DFT results

bare Mo(110), Mo(CO)6 adsorbed on a full inhibitor layer of pyrrole (bound by pyrrole → C4H4N* + ½ H2; 4.6 per nm²), 1.54 nm² cell
functional: optB88-vdW//r2SCAN+rVV10
remark: not checked against measurements
energy change on adsorption of the intact molecule (negative if bound): -0.70 eV